LDA run on NaICl₂ (R3̄m), tellurium replacing iodine (Te_I), 1 in 7 finished: total spin moment m_s of the cell = 1 μB, maximum local spin moment = 0.335 μB
HSE06 run on In₇PAs₄Sb₂ (R3m), neutral indium-site vacancy (V_In) (site 3 of 7), 42-atom cell (remark: doubtful) finished: total spin moment m_s of the cell = 0.500 μB, maximum local spin moment = 0.094 μB
r2SCAN+rVV10 run on CsCrTe₂ (R3m), neutral antisite tellurium on the chromium sublattice (Te_Cr), 28-atom cell finished: total spin moment m_s of the cell = 19 μB, maximum local spin moment = 3.405 μB
PBEsol run on BaSi2 (P4332), Er substituting for Ba, 1 in 8 (remark: doubtful) finished: total spin moment m_s of the cell = 2.083 μB
N12 run on Na₂MnSiO₄ (Pc), strontium replacing sodium (Sr_Na) (site 1 of 2), 1 in 8 (remark: doubtful: the moment doesn't fit the electron count, so bands are partly filled on this k-mesh) finished: total spin moment m_s of the cell = 19.22 μB, maximum local spin moment = 4.268 μB
r2SCAN+rVV10 run on Al2MnWO8 (Cmmm), neutral Al-on-W antisite, 48-atom cell finished: total spin moment m_s of the cell = 9.072 μB, maximum local spin moment = 2.541 μB
PBEsol run on KYIn₂Br₆ (R3), neutral antisite yttrium on the indium sublattice (Y_In) (site 2 of 2), 30-atom cell finished: total spin moment m_s of the cell = 2 μB, maximum local spin moment = 0.317 μB
HSE06 run on La₂FeZnO₆ (R3̄), neutral antisite iron on the lanthanum sublattice (Fe_La), 40-atom cell (remark: doubtful: the run may have ended in a false, metastable or unconverged electronic or spin state) finished: total spin moment m_s of the cell = 13 μB, maximum local spin moment = 4.191 μB